First-principles data

At the DFT (r2SCAN) level, Ag2MgHgF6 [R3] (on the lattice of Na2MgHgF6) shows a mean nearest-neighbor separation of 2.038 Å and an average of the 6 shortest interatomic distances from the Ag site of 2.509 Å. According to DFT (r2SCAN), SrPdH4 [Immm] (applied [001]–[100] shear of +3%) has a mean nearest-neighbor separation of 1.807 Å, a shortest H–neighbor distance in the first coordination shell of 1.632 Å and a maximum first-shell bond length around hydrogen of 1.632 Å.